Computed values

AgAlGeSe4 (space group I-4) | HSE06 | calculated smallest valence-to-conduction band separation at the same k-point 2.51 eV
Ti2CH (space group R-3m) | r2SCAN | formation energy from the elements -0.79 eV per atom
NaDyPb2 (space group P4/mmm) | PET-OMat, Reuss's bound at 300 K (on a structure that the potential relaxed and DFT didn't) | Reuss bulk modulus at 300 K from a machine-learning interatomic potential 35 GPa
Rb2NaTlF6 (space group Fm-3m) | r2SCAN+rVV10 | ρ 5.12 g cm⁻³ | cohesive energy E_c 3.76 eV per atom